At the r2SCAN+rVV10 level, the reaction O-[C3H9Si]* + Ta(NMe2)5 → O-Ta(NMe2)4* + [C3H9Si]NMe2 (Ta(NMe2)5 = pentakis(dimethylamido)tantalum) at a full inhibitor layer of (dimethylamino)trimethylsilane (bound by SiMe3(NMe2) + H* → SiC3H9* + C2H7N; 2.8 per nm²), less one molecule per cell, on amorphous SiO$_2$ with 4.1×10¹⁴ OH/cm² (1.45 nm² cell) (remark: one patch of a glass that a learned potential made; the slab has a lower form) shows a reacting Si···N separation at the transition state of 1.89 Å, a reacting Ta···O separation at the transition state of 3.21 Å, a reacting Si···O separation at the transition state of 2.24 Å and a reacting Ta···N separation at the transition state of 2.38 Å.

At the harmonic transition-state theory on RPBE//rev-vdW-DF2 level, the surface reaction Al(C$_2$H$_5$)$_3$F* + TiF$_3$* ⟶ Al(C$_2$H$_5$)$_2$F* + Ti(C$_2$H$_5$)F$_3$* on the Al-terminated Al$_3$Ti(110) slab (remark: no saddle was found on the path) shows a common logarithm of the rate constant of the forward reaction in s⁻¹ per site, at 200 °C and unit coverages of 8.4, a common logarithm of the rate constant of the forward reaction in s⁻¹ per site, at 300 °C and unit coverages of 9.2, a common logarithm of the rate constant of the forward reaction in s⁻¹ per site, at 400 °C and unit coverages of 9.7 and a log10 of the backward rate constant in site⁻¹ s⁻¹ at 300 °C and unit coverages of 6.1.

According to LAK with a full core hole on r2SCAN geometries, an O atom (neighbours Zn at 1.92 Å (which has 5 O), Ga at 2.06 Å (6 O), Zn at 2.08 Å (4 O), In at 2.12 Å (6 O)) in amorphous InGaZnO_x (In/Ga/Zn molar ratio 1/1/2) (defect-free, quenched sample 2, 1 eV broadening, energy scale calibrated to ZnO's measured peak) (remark: such values missed their lab check; a learned potential made the glass) has an O K-edge absorption onset at a cross section of 0.25 Mb of 532.15 eV, a normalized first moment of the O K-edge XAS spectrum over 528–548 eV of 538.65 eV, an energy of the 1st of 3 peaks in the oxygen K-edge X-ray absorption spectrum of 535.1 eV, an O K-edge photoabsorption peak location (no. 2 of 3) of 538.0 eV and an O K-edge absorption peak energy (3rd of 3 peaks) of 546.5 eV.

According to ωB97M-V//ωB97X-D3(BJ), the gas-phase ion-pair formation e⁻ + AlCl(NMe3) → Al(NMe3)⁺ + Cl⁻ + e⁻ (remark: not checked against measurements) has a thermochemical reaction threshold ΔE(0 K) of 6.14 eV.

At the r2SCAN level, Ca-Hf co-doped wurtzite GaN with 16.7% Ca and 16.7% Hf on the cation sites ((0001) film at -2% biaxial strain, one quasi-random Ga32Ca8Hf8N48 cell, single domain) (remark: the same calculation in r2SCAN+rVV10 missed its lab check) shows a d33,f (clamped film, out-of-plane) of 3.03 pm/V.

According to r2SCAN on HSE06 geometries, As on Si's site in beta-Si3N4 (P63/m) (charge 0, spin 1/2, about Cs symmetry, nucleus: N with 3 Si at 1.72 to 1.74 Å, 4.52 Å from the atom with the most spin, mean of 2 alike) (remark: this charge is never the stable one; in a test radical the isotropic part was over 25% off the all-electron value) has a ¹⁴N isotropic hyperfine coupling constant of 7.16 MHz and an axial part b of the ¹⁴N hyperfine interaction (A∥ = a$_{iso}$ + 2b) of 0.55 MHz.

At the HSE06 level, one H atom captured by and sitting in an O vacancy of amorphous InGaZnO$_4$ (mean over sites) (remark: a learned potential made the glass; not checked against measurements) shows a reaction energy per H for filling the vacancy from H$_2$ gas (negative = favorable), charge state 0 when empty and +1 when filled, Fermi level at the CBM of -0.50 eV and a reaction energy per H for filling the vacancy from H$_2$ gas (negative = favorable), charge state +2 when empty and +1 when filled, Fermi level at the CBM of -0.48 eV.

At the PBEsol ΔSCF on HSE06 geometries level, an O atom (bonded to 3 Al at 1.76 to 1.86 Å; 3.2 Å from the defect's centre; 5.2 Å into the amorphous Al2O3 from the interface at the Ga face (0001) of Al0.25Ga0.75N) at an O vacancy (charge +2; 3.9 Å into the amorphous Al2O3 from the interface at the N face (000-1) of Al0.25Ga0.75N) in a stack of Al$_{0.25}$Ga$_{0.75}$N(0001)–Al$_2$O$_3$ interface structure (remark: atoms' shifts narrowly missed their lab check; one small model of the interface; the glass has partly ordered; includes a wider rearrangement of the stack; atoms move off their sites) shows an O 1s core-level shift relative to the same atom in the defect-free structure of 2.36 eV, an O 1s core-level shift in the initial-state approximation, with respect to the same atom in the absence of the defect of 2.14 eV and a contribution of final-state screening to the oxygen 1s XPS shift compared with the same atom without the defect of 0.22 eV.